Simulation summary

crystal  space group  case  theory  remark  result
MoB  C2/c  Ru substituting for Mo, 1 in 14  r²SCAN  -  density of states within about 0.4 eV of the Fermi level 0.421 states/eV per atom
(100) InZnAu$_{2}$Ba surface  I$\bar{4}$m2  9.0 Å thick  r²SCAN  -  mean distance to the nearest neighbour 2.833 Å; distance between the film's outermost nuclei 7.000 Å; shortest distance between two atoms 2.644 Å
LaHS$_{2}$  P2$_{1}$/m  -  HSE  -  computed widest gap near the Fermi level 3.419 eV; computed gap between filled and empty levels 3.419 eV
(100) stannite CdCu$_{2}$GeSe$_{4}$ surface  I$\bar{4}$2m  5.7 Å thick  GGA-PBEsol  -  ionization energy 5.2 eV
(010) Sc$_{5}$S$_{6}$ surface  C2/m  16.3 Å thick  HSE  -  work function 3.2 eV
ordered NbWGe$_{1.5}$Si$_{2.5}$  Pmm2  V$_{Ge}^{×}$ defect (site 3 of 3), 24-atom supercell, referenced to the pure elements  GGA-PBEsol  -  formation energy 3.0 eV
Mo$_{2}$W$_{3}$Nb$_{2}$  R$\bar{3}$m  W$_{Nb}^{×}$ defect, 28 atoms/cell  r²SCAN  -  density of states within about 0.4 eV of the Fermi level 0.426 states/eV per atom
Ga$_{4}$CoRuSc$_{3}$  P3  Al$_{Ga}$ defect (4-fold site), sublattice concentration 1/12  PET-OMAD-S (machine-learned potential)  -  substitution energy 0.1 eV
ordered Ba$_{0.5}$Sr$_{0.5}$Zn  P4/mmm  Sr$_{Ba}^{×}$ defect, 32-atom supercell, referenced to the pure elements  BEEF-vdW  doubtful: it includes the strain energy of another functional's geometry  formation energy 0.0 eV
MgCdS2  Cm  (010) surface, 10.2 Å film  DFT-LDA  -  electron affinity 4.2 eV
NiPdPtFe  I$\bar{4}$m2  Fe$_{Ni}^{×}$ defect, 32 atoms/cell  GGA-PBEsol  -  density of states within about 0.4 eV of the Fermi level 1.008 states/eV per atom; spin polarisation near the Fermi level -34.01 %; net spin moment of the cell 36.55 μB; largest spin moment on one atom 3.119 μB
PdV$_{5}$  C2/m  -  r²SCAN  -  lattice constant a 4.376 Å; lattice constant b 12.27 Å; lattice constant c 3.001 Å
(100) CuAgSb surface  I4/mmm  6.3 Å thick  GGA-PBEsol  -  work function 4.4 eV
(10$\bar{1}$0) Al$_{3}$Pd$_{2}$IrY$_{3}$ surface  P$\bar{6}$2m  18.1 Å thick  r²SCAN  -  density of states within about 0.2 eV of the Fermi level 0.604 states/eV per atom
TiMnO4  P2/c  -  LDA+U+SOC  not the ground state  mean electron effective mass 1.07 m_e
CdVO3  Pnma  (100) surface, 7.1 Å film  HSE  -  largest spin moment on one atom 0.782 μB
fluorite-type Sn$_{2}$Pt  Fm$\bar{3}$m  -  HSE  -  density of states within about 0.4 eV of the Fermi level 0.279 states/eV per atom
WMoSSe3  P21/m  sheet, 1 layer  HSE  -  computed band gap 2.0 eV
(110) FeNi$_{3}$ surface  P4/mmm  3.5 Å thick  HSE12s  doubtful: it includes the strain energy of another functional's geometry  surface energy 1.0 J/m2
ordered Cs$_{0.5}$Rb$_{1.5}$CdSn  Pm  V$_{Rb}^{×}$ defect (site 1 of 3), 32-atom supercell, referenced to the pure elements  TM  doubtful: it includes the strain energy of another functional's geometry  formation energy 1.3 eV
Sn$_{3}$InAg$_{2}$Cu$_{2}$Ni$_{4}$  Imm2  -  r²SCAN  -  mean distance from Sn to its 6 nearest neighbours 2.622 Å
ordered CuAlS$_{0.5}$Se$_{1.5}$  C2  Co$_{Cu}$ defect, 25% Co-doped  GGA-PBEsol  -  net spin moment of the cell 2 μB; largest spin moment on one atom 1.626 μB
(11$\bar{2}$0) Ga$_{4}$Pd$_{2}$RhBa surface  R$\bar{3}$m  4.2 Å thick  HSE  -  work function 3.7 eV
(101) InPd$_{4}$Y$_{5}$ surface  P4/mmm  6.9 Å thick  rev-vdW-DF2  -  work function 4.0 eV
(11$\bar{2}$0) PtLaAs surface  P$\bar{6}$m2  6.5 Å thick  GGA-PBEsol  -  work function 3.7 eV
ScZrSi  P4/nmm  (100) surface, 8.0 Å film  r²SCAN+rVV10  -  work function 3.5 eV
(010) Sr$_{2}$SbSnP surface  P2$_{1}$/m  17.6 Å thick  HISS  -  computed smallest direct gap 0.803 eV
Sc5Co4Ga  P4/mmm  (110) surface, 8.8 Å film  HSEsol  -  computed band gap 0.0 eV
Al$_{4}$CuTi  I4/mmm  -  GGA-PBEsol  -  lattice constant a 6.319 Å; lattice constant c 5.478 Å
PbAt$_{2}$  P6$_{3}$mc  two-dimensional crystal, 1 layer thick  HISS+SOC  -  computed band gap 1.5 eV
ordered Sn$_{0.75}$Si$_{1.25}$GeC  Cm  -  GGA-PBEsol  -  density of states within about 0.4 eV of the Fermi level 0.104 states/eV per atom; energy of mixing from Si2CGe and Sn2CGe in the Pmc21 structure -30.46 meV/atom
(001) InSc$_{2}$N$_{3}$ surface  Pmmn  9.6 Å thick  r²SCAN  -  mean distance to the nearest neighbour 2.200 Å; distance between the film's outermost nuclei 7.865 Å; shortest distance between two atoms 2.136 Å